crystal	space group	method	result
C₁₄H₁₆N₂O₆S₂	P2₁/c, monoclinic	HSE	calculated lowest direct bandgap 3.24 eV; calculated band gap including spin-orbit coupling 3.11 eV
yttrium iodide (Y₂I₃)	C2/m, monoclinic	HSE	calculated lowest direct bandgap 1.16 eV; calculated band gap including spin-orbit coupling 0.95 eV; calculated smallest direct gap including spin–orbit coupling (SOC) 1.15 eV
Cs₃HS₂O₈	C2/m, monoclinic	r²SCAN	calculated lowest direct bandgap 6.19 eV
palladium telluride (Pd₂Te₃)	Pmmn, orthorhombic	HSE	calculated lowest direct bandgap 1.08 eV; calculated band gap including spin-orbit coupling 0.54 eV; calculated smallest direct gap including spin–orbit coupling (SOC) 1.10 eV